DFT results

compound & space group & system & functional & theoretical smallest direct gap [eV] \\
\hline
Ge4SSeTe2 & Pm & -2% biaxial strain in the (001) plane & LDA (VWN) & 0.462 \\